Simulation summary

GeNiTi [No. 157], Vac_Ge^0 (next to 3 Ni and 6 Ti), 27-atom cell by HSE06 hybrid DFT -> near-Fermi-level density of states (DOS, window half-width ≈ 0.4 eV) 0.471 states/eV per atom
Cr6HfP4 [No. 187] by DFT (PBEsol) -> near-Fermi-level density of states (DOS, window half-width ≈ 0.4 eV) 1.044 states/eV per atom
Al2Ge2Yb, (0001) slab, about 14 Å thick by r2SCAN meta-GGA (remark: 4f levels left out) -> valence band maximum below the vacuum level 4.30 eV
Bi3Ca4O14Sb [No. 12] by HSE06 hybrid DFT -> formation enthalpy -1.83 eV atom⁻¹